Simulation summary

We ran ωB97X-D3(BJ) on the transition state of the gas-phase oxidative addition Rh(C2H4)2(acac) + N2H4 → Rh(C2H4)2(acac)(NH2)2 (singlet path; acac: acetylacetonate) (remark: spin-contaminated) and found that its scissile N–N bond length is 2.06 Å, its MBO of the breaking N–N bond is 0.55, its Rh···N distance, shorter forming bond is 1.96 Å, its Rh-N Mayer bond order of the shorter forming bond is 0.72, its interatomic distance of the longer forming Rh-N bond is 2.14 Å and its MBO(Rh-N), longer forming bond is 0.61.